Calculations on a 2D sheet of skippenite (Bi₂Se₂Te) (space group No. 166) (1-layer slab) with PBE+D3(BJ) yield a VBM depth below vacuum of 5.90 eV. With MACE-MPA-0 (machine-learned potential), we obtain for ordered Ba₀.₅Sr₀.₅TiO₃ (space group No. 225) a volume of 12.7 Å³/atom. Calculations on In3Ga2AlN6 (space group Cm) with PBE0@PBE yield a calculated band gap of 2.66 eV. With r²SCAN+rVV10, we obtain for a nitrogen-for-carbon substitution (next to 1 Hf and 3 Si) in HfSiC₂ (space group No. 160) (substituted fraction x = 1/14) (remark: doubtful: it includes the strain energy of another functional's geometry) a substitutional energy of -1.18 eV. With HSE06@PBE, we obtain for the Li₂PbGeS₄(100) surface (space group No. 121) (13.0-Å-thick slab) a calculated direct band gap of 2.890 eV. With PBE, we obtain for ordered Na₀.₅Li₀.₅NO₃ (space group No. 148) an enthalpy of formation of -0.97 eV atom⁻¹. Calculations on the AlB2-type YB₂(11-20) surface (11.5-Å-thick slab) with PET-OMat-S (machine-learned potential) yield an E_surf of 1.88 J/m². Calculations on the ordered TiGe₀.₅Si₁.₅(100) surface (space group No. 5) (4.2-Å-thick slab) with RPBE yield a DOS within ~0.2 eV of EF of 0.589 states/eV per atom. With PBEsol, we obtain for the NiGe(11-20) surface (space group No. 166) (8.4-Å-thick slab) an E_surf of 0.97 J/m². With LDA, we obtain for Li substituting for Fe in a sheet of FeS (12.5% Li) a WF of 4.93 eV. With PBEsol, we obtain for the ordered Mg₀.₅Zn₀.₅O(11-20) surface (space group No. 156) (4.9-Å-thick slab) a mean NN distance of 1.905 Å, a separation of the film's two opposite outermost atomic planes of 3.301 Å and a shortest nearest-neighbor distance of 1.866 Å. Calculations on SbAs₃ (space group No. 166) with LAK (remark: doubtful: it includes the strain energy of another functional's geometry) yield a mixing energy relative to Sb and As in the R-3m structure of -1.881 meV atom⁻¹.